First-principles data

Q: What does HSE06 give for CsBaScBr6 (P21)?
A: The calculated least direct gap is 4.66 eV.

Q: What does r2SCAN+rVV10 give for CaMg5Sb2As2 (P-3m1)?
A: The density is 3.77 g/cm³, the energy above competing phases is 32 meV/atom and the cohesive energy is 3.10 eV/atom.

Task: estimate the HSE06 result for La2(SO4)3 (C2/c).
Answer: calculated least direct gap 7.45 eV

Q: What does PBEsol with the coupling to phonons give for Ba2Bi (I4/mmm)?
A: The Sommerfeld coefficient γ is 6.99 mJ/(mol K²).

Q: What does r²SCAN give for Sc2Ni4CdPb (P4/mmm)?
A: The net magnetic moment is 0.00 μB/atom.

Task: estimate the a learned potential, harmonic, on a structure that the potential relaxed and DFT didn't result for MgZn (Pm-3m).
Answer: lowest optical phonon at Γ (negative if imaginary) by a learned potential 204 cm⁻¹, highest phonon at Γ without the LO shift by a learned potential 204 cm⁻¹, lowest phonon among the waves that double the cell (negative if imaginary) by a learned potential -18 cm⁻¹, most imaginary phonon (negative, or 0 if there is none) by a learned potential -18 cm⁻¹ and top of the phonon spectrum by a learned potential 249 cm⁻¹

Q: What does r2SCAN+rVV10 give for KNa2BP2 (I4/mmm)?
A: The density is 1.73 g/cm³, the energy above competing phases is 35 meV/atom and the cohesive energy is 3.23 eV/atom.

Task: estimate the an independent-particle absorption spectrum (r2SCAN+rVV10, shifted to HSE06's gap) result for Cs2BaO2 (Pbcn).
Answer: birefringence at 589 nm 0.017, refractive index at 589 nm 1.97 and calculated height of the onset of absorption above the band gap 1.00 eV

Q: What does r²SCAN give for YWN3 (R3c)?
A: The density is 8.55 g/cm³ and the cohesive energy is 6.47 eV/atom.

Task: estimate the HSE06 result for RbTlIn3Br5 (P1).
Answer: calculated band gap 2.45 eV

Q: What does r2SCAN+rVV10 give for Cs2Pd3Se4 (Fmmm)?
A: The volume is 28.2 Å³/atom.

Measurements on MnBe2 (P63/mmc) find a density of 4.494 g/cm³ (X-ray density).
Task: estimate the r²SCAN result for MnBe2 (P63/mmc).
Answer: density 4.32 g/cm³, energy above competing phases 8 meV/atom, cohesive energy 3.84 eV/atom and states at Fermi level 0.14 per eV per atom

Task: estimate the r²SCAN result for PbHfO4 (Pca21).
Answer: density 9.61 g/cm³, energy above competing phases 22 meV/atom and cohesive energy 5.79 eV/atom

Q: What does r2SCAN+rVV10 give for InGa3Se4 (Pm)?
A: The volume is 25.7 Å³/atom.

Q: What does r²SCAN give for Ca3Ir4Ga4 (I-43m)?
A: The phonon-limited resistivity at 300 K is 79.4 μΩ cm.

Q: What does r2SCAN+rVV10 give for KZr3AsS4 (P2/m)?
A: The formation energy is -1.71 eV/atom.

Task: estimate the HSE06 result for ScAlO3 (C2/m).
Answer: calculated band gap 6.12 eV

Q: What does PBEsol give for Sc2WO6 (P212121)?
A: The density is 6.06 g/cm³.

Q: What does r2SCAN+rVV10 give for PbNb2O6 (P-3)?
A: The net magnetic moment is 0.00 μB/atom.

Q: What does r²SCAN give for CuPt-ordered Ga2SbAs (R3m)?
A: The density is 5.41 g/cm³, the cohesive energy is 3.08 eV/atom and the states at Fermi level is 0.007 per eV per atom.

Experimentally, Bi2GeO5 (orthorhombic, Cmc21) has an optical gap of 3.35 eV (powder, nanostructure, from absorption edge near 370 nm, nanosheet microflowers, UV-vis diffuse reflectance).
Task: estimate the HSE06 result for Bi2GeO5 (Cmc21).
Answer: calculated band gap 3.77 eV

Task: estimate the r²SCAN result for Zr3NbFe8 (R3m).
Answer: density 7.71 g/cm³, energy above competing phases 15 meV/atom, cohesive energy 5.21 eV/atom and states at Fermi level 0.68 per eV per atom

Q: What does r²SCAN give for Y2O2Se (I4/mmm)?
A: The density is 5.44 g/cm³, the energy above competing phases is 45 meV/atom and the cohesive energy is 6.67 eV/atom.

Task: estimate the the Bethe-Salpeter equation (on r2SCAN's bands) result for PbGeF4 (P4/nmm).
Answer: binding energy of the lowest singlet exciton by the Bethe-Salpeter equation 0.696 eV, height of the first bright exciton above the lowest singlet 0.000 meV, total oscillator strength of the first bright exciton 5.69 per nm³, best-polarised oscillator strength of the first bright exciton 8.5 per nm³ and height of the lowest singlet exciton above the lowest triplet 621.7 meV

Q: What does r²SCAN give for TcRh5 (P-6m2)?
A: The formation energy is -0.04 eV/atom.

Task: estimate the PBEsol result for TmTl3 (Pm-3m).
Answer: mean linear thermal expansion at 300 K in the full quasi-harmonic approximation by PBEsol 25.5 10⁻⁶/K and adiabatic warming under pressure at 300 K by PBEsol 11.5 K/GPa

Task: estimate the r²SCAN result for Zr4PtCd (P4/mmm).
Answer: formation energy -0.45 eV/atom

Task: estimate the r2SCAN+rVV10 result for Li2IrPt (P-6m2).
Answer: spin polarisation of the current, negative for the minority spin 0.0 %, root-mean-square Fermi velocity 7.15 10⁵ m/s, lowest plasma frequency of any direction 0.87 eV, resistivity times mean free path 8.9 10⁻¹⁶ Ω m², resistivity times mean free path, along the best axis 6.0 10⁻¹⁶ Ω m² and resistivity times mean free path, along the worst axis 243.3 10⁻¹⁶ Ω m²

Task: estimate the G₀W₀@r2SCAN result for Tl2Hg3S4 (C2/c) (start: r²SCAN).
Answer: least direct gap by G0W0 from r2SCAN 2.56 eV and excess of the least direct gap over the band gap by G0W0 from r2SCAN 0.08 eV

Task: estimate the r²SCAN result for ZrHS (P-6m2).
Answer: net magnetic moment 0.00 μB/atom

Task: estimate the r2SCAN+D4 result for PoO2 (P-3m1).
Answer: net magnetic moment 0.00 μB/atom

Q: What does HSE06 give for half-Heusler NaZnSb?
A: The formation energy is -0.34 eV/atom.